First-principles data

DFT-LDA gives trigonal ZrHf2S6 in No. 164 (+4.5% [11-20]/[1-100] shear strain) a hole eff. mass (directional harmonic avg.) of 0.586 m₀.
DFT-LDA predicts that monoclinic VTa3O10 in No. 6 (under biaxial strain of +3.6% in the (001) plane) (remark: doubtful) has a hole eff. mass (directional harmonic avg.) of 3.043 m₀ and a ΔE vs. the undeformed cell of 32.22 meV atom⁻¹.
GLLB-SC gives SnSi2Ge3 in Imm2 a hole eff. mass (directional harmonic avg.) of 0.126 m₀.
r2SCAN+rVV10 predicts that monoclinic ordered MnS0.5Te0.5 in No. 6 (uniaxial [100] strain of -0.75%) has a hole eff. mass (directional harmonic avg.) of 1.161 m₀ and a largest on-site spin moment of 4.071 μ_B.
DFT (PBEsol) gives rhombohedral Ge3Si11 in No. 160 (uniaxial [0001] strain of +1%) (remark: doubtful: the gap is so narrow that the bands may be inverted) a hole eff. mass (directional harmonic avg.) of 0.183 m₀.
DFT (PBEsol) gives a free-standing 2D crystal of ordered Hf0.5Ti0.5S3 a hole eff. mass (directional harmonic avg.) of 0.425 m₀.
rSCAN predicts that SrAl2ZrO6 in I-42m (on the lattice of BaAl2ZrO6) has a hole eff. mass (directional harmonic avg.) of 1.056 m₀.
DFT (PBEsol) predicts that rhombohedral Na2HCl in No. 166 has a hole eff. mass (directional harmonic avg.) of 1.971 m₀.
PBE+D3 gives trigonal ordered In0.25Ga0.75Se0.75S0.25 in No. 156 (under 4 GPa pressure) a hole eff. mass (directional harmonic avg.) of 0.222 m₀.
DFT (PBEsol) gives SrBi2Ta2O9 in I4/mmm (-1% biaxial strain in the (001) plane) a hole eff. mass (directional harmonic avg.) of 1.559 m₀, a ΔE vs. the undeformed cell of 3.131 meV atom⁻¹ and a direction-averaged in-plane stress σip (positive for tension) of -3.589 GPa.
DFT-LDA gives cubic thallium(I) iodide in No. 221 (remark: doubtful) a hole eff. mass (directional harmonic avg.) of 0.464 m₀.
BLYP predicts that rhombohedral ordered In0.6Ga0.2Sc0.2N in No. 160 has a hole eff. mass (directional harmonic avg.) of 0.495 m₀.
DFT-LDA gives tetragonal ordered Ga0.25Al0.75Sb in No. 115 (under 2 GPa pressure) a hole eff. mass (directional harmonic avg.) of 0.155 m₀.
r2SCAN+rVV10 predicts that cubic PbZrBa2O6 in No. 225 (under biaxial strain of -3% in the (001) plane, other dimensions fixed) (remark: doubtful) has a hole eff. mass (directional harmonic avg.) of 1.216 m₀.
DFT (PBEsol) gives tetragonal TiHfPbSrO6 in No. 82 (under biaxial strain of +2% in the (100) plane, other dimensions fixed) (remark: doubtful) a hole eff. mass (directional harmonic avg.) of 1.060 m₀.
DFT (PBE) gives rhombohedral ordered Mg0.4Zn0.6O in No. 160 (uniaxial [0001] strain of -3%, laterally clamped) a hole eff. mass (directional harmonic avg.) of 0.833 m₀, a ΔE vs. the undeformed cell of 8.407 meV atom⁻¹ and a uniaxial stress σ (positive in tension) of -6.563 GPa.